First-principles data

Within LAK on r2SCAN geometries, a Zn atom (bonded to 4 O; 3.54 Å from the defect) at interstitial H (charge -1; as H on metal; nearest metals Zn at 1.6 Å, In at 1.8 Å, Ga at 2.5 Å, Zn at 3.0 Å and In at 3.2 Å) in amorphous InGaZnO4 (cooled at 270 K/ps) (remark: such values missed their lab check; a learned potential made the glass; usually not the lowest form at this charge) is found to have a zinc-67 quadrupolar coupling C_Q of 20.4 MHz.